formula & space group & theory & refractive index at long wavelengths & electronic permittivity & refractive index at 589 nm & birefringence at long wavelengths & birefringence at 589 nm & onset of direct absorption at 1 per μm [eV] \\
\hline
trigonal Ba$_{3}$SrBi$_{2}$O$_{9}$ & P$\bar{3}$m1 & r2SCAN shifted to the HSE06 gap & 2.15 & 4.62 & 2.38 & 0.013 & 0.095 & 2.02 \\